Crystal; Theory; Remark; Result
gas-phase reaction TaF4(NEt2) → TaHF4 + EtN=CHMe; r²SCAN-D4//PBE0-D3(BJ); not checked against measurements; reaction enthalpy ΔH_r at T = 298 K 201.5 kJ mol⁻¹
bimolecular gas-phase abstraction step SiCl3 + RhCl3 → SiCl4 + RhCl2; ωB97M-V//ωB97X-D3(BJ); "this method missed its lab check on transition metals' reaction enthalpies; a ground state's spin is unsure"; "enthalpy change of the reaction at 298 K -277.6 kJ mol⁻¹; Gibbs free energy of the products relative to the reactants at 100 °C and 1 bar -265.9 kJ mol⁻¹; Gibbs free energy of the products relative to the reactants at 200 °C and 1 bar -262.7 kJ mol⁻¹; Gibbs free energy of the products relative to the reactants at 300 °C and 1 bar -259.6 kJ mol⁻¹; Gibbs free energy of the products relative to the reactants at 400 °C and 1 bar -256.5 kJ mol⁻¹"